Simulation summary

We ran LDA on substitutional molybdenum on the zirconium site in Al<sub>4</sub>Zr<sub>2</sub>C<sub>5</sub> (space group R-3m) (1 of 6 replaced) and found that its density of states within about 0.4 eV of the Fermi energy is 0.195 states/eV per atom.
When ScIrGa (space group Pnma) is calculated with OFR2, the density of states within about 0.4 eV of the Fermi energy is 0.529 states/eV per atom.
We ran r2SCAN+SOC on neutral tungsten on the selenium site (site 2 of 3) in WSn<sub>3</sub>S<sub>5</sub>Se<sub>3</sub> (space group Cm) (24-atom simulation cell) and found that its density of states within about 0.4 eV of the Fermi energy is 0.430 states/eV per atom.
When Sc<sub>3</sub>GaCN (space group P-3m1) is calculated with BEEF-vdW, the density of states within about 0.4 eV of the Fermi energy is 0.605 states/eV per atom.